Formula  Space group  System  Theory  Result  experiment
ZnAl intermetallic  R-3m  (0001) plane strained biaxially by +2%  PET-OMAD-S (machine-learned potential)  frequency of the lowest Γ-point optical mode (negative values denote imaginary frequencies) 156.7 1/cm  -
barium niobium zirconium oxide Ba2NbZrO6  P4/mmm  -  MACE-MPA-0 (machine-learned potential)  frequency of the lowest Γ-point optical mode (negative values denote imaginary frequencies) 72.60 1/cm  -
wurtzite AlAs  P63mc  -  r²SCAN  frequency of the lowest Γ-point optical mode (negative values denote imaginary frequencies) 76.77 1/cm  -
magnesium antimonide Mg3Sb2  P-3m1  -2.25% (0001) biaxial strain, out-of-plane dimension fixed  r²SCAN  frequency of the lowest Γ-point optical mode (negative values denote imaginary frequencies) 83.00 1/cm  -
InScAl2N4  P-42m  -  SevenNet-0 (machine-learned potential)  frequency of the lowest Γ-point optical mode (negative values denote imaginary frequencies) 165.9 1/cm  -
Ag5CdPb2 intermetallic  Pmm2  -  PET-OMAD-S (machine-learned potential)  frequency of the lowest Γ-point optical mode (negative values denote imaginary frequencies) 36.30 1/cm  -
hexagonal BiK3  P63/mmc  -  GGA-PBE  frequency of the lowest Γ-point optical mode (negative values denote imaginary frequencies) 27.43 1/cm  -
w-BN  -  (0001) plane strained biaxially by +0.75%  GGA-PBE  frequency of the lowest Γ-point optical mode (negative values denote imaginary frequencies) 471.1 1/cm  -
ordered Sn0.5Ge0.5Se  -  sheet  LDA  frequency of the lowest Γ-point optical mode (negative values denote imaginary frequencies) 62.98 1/cm  -
Cu2Co3Ni3 intermetallic  P-4m2  -  PET-OMat-S (machine-learned potential)  frequency of the lowest Γ-point optical mode (negative values denote imaginary frequencies) 138.0 1/cm  -
ordered InSe0.75S0.25  Pm-3m  -1.5% strain applied along the [111] axis  LDA  frequency of the lowest Γ-point optical mode (negative values denote imaginary frequencies) 36.92 1/cm  -
SiGe  I-4m2  -2.4% biaxial strain in the (001) plane, other dimensions held  PET-OMAD-S (machine-learned potential)  frequency of the lowest Γ-point optical mode (negative values denote imaginary frequencies) 73.53 1/cm  -
ordered CaZr0.5Ti0.5O3  P4/mmm  -  GGA-PBE  frequency of the lowest Γ-point optical mode (negative values denote imaginary frequencies) -205.4 1/cm; one-third of the trace of the high-frequency dielectric tensor 5.321  -
B1 PbTe  -  uniaxial [001] strain of +2.4%, laterally clamped  GGA-PBE  frequency of the lowest Γ-point optical mode (negative values denote imaginary frequencies) -39.79 1/cm  -
ordered ZnS0.5Se0.5  P3m1  (0001) plane strained biaxially by -1%  Stillinger-Weber (force field)  frequency of the lowest Γ-point optical mode (negative values denote imaginary frequencies) 97.96 1/cm  -
SiO2  I41/amd  -  GGA-PBEsol  frequency of the lowest Γ-point optical mode (negative values denote imaginary frequencies) 337.3 1/cm; one-third of the trace of the high-frequency dielectric tensor 3.256  SiO2 (α-quartz, P3121): electronic permittivity = 2.4
TaIr3 intermetallic  Pm-3m  keeping the HfIr3 lattice  GGA-PBE  frequency of the lowest Γ-point optical mode (negative values denote imaginary frequencies) 109.0 1/cm  -
vacancy-ordered double perovskite SnCs2Cl6  Fm-3m  -  LDA  frequency of the lowest Γ-point optical mode (negative values denote imaginary frequencies) 58.12 1/cm  -
ordered GeZr0.5Ti0.5O3  I4mm  -  MACE-MPA-0 (machine-learned potential)  frequency of the lowest Γ-point optical mode (negative values denote imaginary frequencies) -161.3 1/cm  -
gallium niobium carbide GaNbC2  P63mc  (11-20) plane strained biaxially by -1.5%  GGA-PBEsol  frequency of the lowest Γ-point optical mode (negative values denote imaginary frequencies) 81.86 1/cm  -
Ca3In  Fm-3m  -  PET-OMat-S (machine-learned potential)  frequency of the lowest Γ-point optical mode (negative values denote imaginary frequencies) 78.97 1/cm  -
AlGaNP  P3m1  -  GGA-PBEsol  frequency of the lowest Γ-point optical mode (negative values denote imaginary frequencies) 119.8 1/cm  -
ordered RuGe0.25Si0.75  R3  -  PET-OMat-S (machine-learned potential)  frequency of the lowest Γ-point optical mode (negative values denote imaginary frequencies) 135.8 1/cm  -
TaSSe  P3m1  -  optB88-vdW  frequency of the lowest Γ-point optical mode (negative values denote imaginary frequencies) 144.5 1/cm  -
Hg3S2Te  I-4m2  -  PET-OMAD-S (machine-learned potential)  frequency of the lowest Γ-point optical mode (negative values denote imaginary frequencies) 14.92 1/cm  -
ordered Sn0.25Si0.75C  P-43m  uniaxial [111] strain of +1%, laterally clamped  GGA-PBEsol  frequency of the lowest Γ-point optical mode (negative values denote imaginary frequencies) 216.9 1/cm  -
rock-salt CsF  -  (001) plane strained biaxially by +1%  GGA-PBE  frequency of the lowest Γ-point optical mode (negative values denote imaginary frequencies) 90.70 1/cm  -
titanium molybdenum nitride TiMo3N4  P-3m1  -  MACE-MPA-0 (machine-learned potential)  frequency of the lowest Γ-point optical mode (negative values denote imaginary frequencies) 107.1 1/cm  -
zinc-blende CdTe  F-43m  -1.6% strain applied along the [001] axis  Stillinger-Weber (force field)  frequency of the lowest Γ-point optical mode (negative values denote imaginary frequencies) 170.1 1/cm  -
TaW intermetallic  Cmmm  -1.5% strain applied along the [100] axis  GGA-PBEsol  frequency of the lowest Γ-point optical mode (negative values denote imaginary frequencies) 139.1 1/cm  -
Ba2ZrSnO6  P4/mmm  +1.2% biaxial strain in the (110) plane  GGA-PBEsol  frequency of the lowest Γ-point optical mode (negative values denote imaginary frequencies) 73.43 1/cm; one-third of the trace of the high-frequency dielectric tensor 4.719; directionally averaged long-wavelength refractive index 2.172  -
niobium molybdenum oxide NbMoO5  I4mm  -  CHGNet 0.3.0 (machine-learned potential)  frequency of the lowest Γ-point optical mode (negative values denote imaginary frequencies) -144.6 1/cm  -